Simulation summary

Q: What does rev-vdW-DF2//r2SCAN+rVV10 give for the reaction H* + H* → H2(g) (recombinative desorption) at neighbouring atoms of two dimers in one row (Ge-H and Sn-H) on Ge(001) surface with a 2×1 surface unit cell and H termination (cell cross-section 2.56 nm² parallel to the surface) (remark: not checked against measurements)?
A: The reaction energy (to the separated products) is 0.77 eV, the reaction energy (to the adsorbed products, before desorption) is 0.71 eV and the desorption energy of the gaseous product is 0.06 eV.

Task: estimate the rev-vdW-DF2 result for the reaction cyclo[CCH2CHCHCH]* → cyclo[CCHCHCHCH]* + H* on Hf/N-terminated HfN(100) (remark: not checked against measurements).
Answer: reaction energy (each species adsorbed separately) -0.94 eV

Q: What does r2SCAN+rVV10 give for the reaction O-H* + Ga2Cl6 → O-Ga2Cl5* + HCl (first ligand exchange) on hydroxylated alpha-Al2O3 (0001) surface with 15.3 bridging OH groups per square nanometre (cell cross-section 1.37 nm² parallel to the surface) (remark: not checked against measurements)?
A: The reaction energy (from the separated reactants to the separated products, at the best site found) is -1.68 eV.

Q: What does optB88-vdW//rev-vdW-DF2 give for the reaction Mo(CH2CHCH2)Cp(CO)2* + O* → Mo(CH2CHCH2)Cp(CO)* + CO2* on Mo(111) (remark: this method puts whole depositions too far uphill; an adsorbate's ring lies on the surface, and has nearly left its metal)?
A: The reaction energy (each species adsorbed separately) is 0.11 eV.